Computed values

r²SCAN+rVV10 gives a nanosheet of CrPO5 a largest local spin magnetic moment μ_spin of 0.870 μ_B.

PBEsol+D3(BJ) gives Cd3Zn2Se2Te3 [Imm2, orthorhombic] (remark: doubtful: it includes the strain energy of another functional's geometry) a ΔHf of -0.34 eV per atom.

HSE predicts that a thin film exposing the (100) face of TiGeO4 (film thickness ~9 Å, plane indexed on the ordered lattice) has an electron affinity χ of 3.91 eV.

HSE gives NiAs-type magnesium selenide a lattice parameter along the a axis of 3.843 Å, a unit-cell parameter c of 6.407 Å, a density of 4.186 g/cm^3, an average distance from each atom to its closest neighbor of 2.736 Å and a shortest interatomic contact of 2.736 Å. Experiment gives MgSe (phase not stated) a density of 4.21 g/cm³.

WC predicts that Hf3Zr3C2P2 [Cm, monoclinic] (remark: doubtful: it includes the strain energy of another functional's geometry) has a ΔH_mix relative to Zr3CP (Cmcm) and Hf3CP (Cmcm) of 1.294 meV atom⁻¹.

r²SCAN predicts that the V_Ti^× defect (site 1 of 2) in Ta3NbTi2C6 [P3m1, trigonal] (48-atom simulation cell) has a mean outward displacement of first-shell atoms from the defect site of 0.060 Å and a largest displacement magnitude among host-lattice atoms of 0.082 Å.

rigid-ion Morse (force field) gives the (100) face of BaMg2O3 [Immm, orthorhombic] (5.3 Å thin film) a surface energy of 1.32 J/m².

optB88-vdW predicts that La5YAg4 [P4/mmm, tetragonal] (remark: doubtful: it includes the strain energy of another functional's geometry) has a ΔHf of -0.22 eV per atom.